Compound, Space group, System, experimental value, Functional, Remark, Result
ZnO (110), "I4cm, #108", d_slab = 9.0 Å, "ZnO (P63mc): ionisation energy 7.3 eV (n-type, photoelectric emission)", DFT-PBEsol, -, ionization potential 6.1 eV
Ba3SrIr2O8, "Amm2, #38", -, -, DFT-PBEsol, -, density of states within about 0.4 eV of the Fermi level 0.464 states/eV per atom
scheelite LaNbO4, -, "point defect Re_{Nb}, 1 of 8 replaced", -, DFT (LDA), -, net spin moment of the cell 2.002 μB; largest spin moment on one atom 1.309 μB
LaNiO3, "Imma, #74", "point defect Zn_{Ni}, 1 of 8 replaced", -, DFT-PBEsol, doubtful: two programs disagree under PBEsol, net spin moment of the cell 1.199 μB
NaAlSi, "P4/nmm, #129", "neutral point defect Al_{Na}, 24-site supercell", -, SCAN, -, density of states within about 0.4 eV of the Fermi level 0.182 states/eV per atom
MnCo3B2, Fmm2, "(110) surface, 7.2 Å film", -, DFT-HSE06, -, theoretical band gap 0.0 eV
ZrTaCo3Ni, "R3m, #160", -, -, BEEF-vdW, -, magnetic moment 0.1 μB/atom
YScTe3, P21/m, "(010) surface, 6.3 Å film", -, DFT-r2SCAN, -, electron affinity 4.3 eV